{"formula": "Ru segregant at the coincidence interface between Mo(110) and β-Si3N4(0001)", "case": "most stable site, one solute atom per 1.05 nm², matched at 15:2 surface cells, rotated by 19.5°, Si3N4 strained by 3.6% and 1.5%", "xc": "r2SCAN meta-GGA", "remark": "an idealized interface, with no sites tried inside the Si3N4", "Hirshfeld spin moment of the Ru solute [μ_B]": 0.00}